First-principles data

Within PBEsol, UPt4Cu intermetallic (space group F-43m) is found to have a longitudinal speed of sound in a polycrystal of 4.505 km/s, a transverse speed of sound in a polycrystal of 2.387 km/s and an elastic Debye temperature of 310.4 K. Within HSE06, La2ScAlO6 (lanthanum scandium aluminum oxide) (space group C2/m) is found to have a mean distance from the La site to its 5 nearest neighbours of 2.486 Å. C10H6Se2 (space group P-1) was studied in HSE06+D3, where its mean electron mass equals 1.44 electron masses. Within PBEsol, MoPt3Cu2 intermetallic (space group P4/mmm) (under biaxial strain of -0.5% in the (001) plane) is found to have a density of states within about 0.2 eV of the Fermi level of 0.585 states/eV per atom, an energy relative to the unstrained cell of 0.703 meV/atom and a mean in-plane stress, positive in tension of -1.528 GPa. ScNi2Pt2Au (space group Imm2) was studied in HSE06, where its calculated band gap equals 0.00 eV. Within GFN1-xTB (tight binding), B4P3Bi (space group I-42m) is found to have a volume of 13.6 Å³ per atom. Within HSE06, YIr2GeP (space group I4mm) is found to have an energy of formation of -1.03 eV per atom. Within AM05, rock-salt SnSe (space group Fm-3m) (+2.25% biaxial strain in the (111) plane, other dimensions held) is found to have an energy relative to the unstrained cell of 9.848 meV/atom and a mean in-plane stress, positive in tension of 2.499 GPa. RuNi2Cu2Al5 intermetallic (space group P4mm) was studied in optB88-vdW, where its density of states within about 0.2 eV of the Fermi level equals 0.272 states/eV per atom. zirconium monotelluride (space group P63mc) was studied in r2SCAN, where its energy relative to the I41md structure equals 566.6 meV/atom. Within MACE-MPA-0 (machine-learned potential), Ba3ZnP2O (space group P4/mmm) (3 GPa) is found to have a volume of 28.8 Å³ per atom. Within SOGGA, Na3PuO4 (space group Fmmm) (+3.6% biaxial strain in the (001) plane, other dimensions held) is found to have a largest spin moment on one atom of 3.313 μB.